First-principles data

r2SCAN+rVV10 predicts that a tellurium-on-selenium substitution (Te_Se) (site 1 of 3) in Nb1 S3 Se3 Sn2 (space group No. 156) (substituted fraction x = 1/12) has a density of states within about 0.4 eV of the Fermi energy of 0.239 states/eV per atom. SCAN predicts that Ga1 Ir2 Si1 Sr2 (space group No. 99) has a density of states within about 0.4 eV of the Fermi energy of 0.447 states/eV per atom. r2SCAN predicts that Hf6 In5 Sb1 (space group No. 65) has a density of states within about 0.4 eV of the Fermi energy of 0.546 states/eV per atom. r2SCAN predicts that neutral interstitial carbon (Cᵢ) in Ga1 Hf3 N2 (space group No. 194) (supercell of 48 atoms) has a density of states within about 0.4 eV of the Fermi energy of 0.338 states/eV per atom. HSE12s predicts that a nickel-on-cobalt substitution (Ni_Co) (site 2 of 2) in Co3 Ir3 Nb1 W1 (space group No. 38) (substituted fraction x = 1/12) has a density of states within about 0.4 eV of the Fermi energy of 0.334 states/eV per atom, a spin polarization near EF of 22.88 %, a net magnetic moment of the simulation cell (spin only) of 19.78 Bohr magnetons and a max. atomic spin moment ms of 2.306 Bohr magnetons. In experiments on MnGaGe (P4/nmm), the ordered moment is 1.66 μB (Cu2Sb type, for Mn, M(I) site). BEEF-vdW gives MnGaGe (space group P4/nmm) a density of states within about 0.4 eV of the Fermi energy of 0.547 states/eV per atom, a spin polarization near EF of 8.23 % and a max. atomic spin moment ms of 2.428 Bohr magnetons. PBEsol predicts that a neutral vacancy on the silver sublattice (V_Ag) (site 2 of 5) in Ag12 Cu1 In3 (space group No. 123) (supercell of 32 atoms) has a density of states within about 0.4 eV of the Fermi energy of 0.308 states/eV per atom. PBEsol predicts that C1 Si1 V3 (space group No. 62) has a density of states within about 0.4 eV of the Fermi energy of 0.624 states/eV per atom. PBEsol+SOC predicts that an yttrium atom occupying a manganese lattice site in AlB2-type MnB₂ (space group P6/mmm) (1/8 substitution) has a density of states within about 0.4 eV of the Fermi energy of 0.361 states/eV per atom, a net magnetic moment of the simulation cell (spin only) of 2.19 Bohr magnetons, a max. atomic spin moment ms of 2.655 Bohr magnetons and a maximum on-site orbital magnetic moment (absolute value) of 0.007 Bohr magnetons. r2SCAN predicts that Fe substituting for Nb in Nb2AlC MAX phase (space group P63/mmc) (1 in 16) has a density of states within about 0.4 eV of the Fermi energy of 0.362 states/eV per atom, a spin polarization near EF of -3.43 %, a net magnetic moment of the simulation cell (spin only) of 3.311 Bohr magnetons and a max. atomic spin moment ms of 2.913 Bohr magnetons. HSE06 predicts that a neutral platinum antisite on the zirconium site (Pt_Zr) in Pt3 Ti2 Zr3 (space group No. 193) (supercell of 32 atoms) has a density of states within about 0.4 eV of the Fermi energy of 0.697 states/eV per atom. LDA predicts that Zr2CoPd3Ge3 (space group Amm2) has a density of states within about 0.4 eV of the Fermi energy of 0.654 states/eV per atom.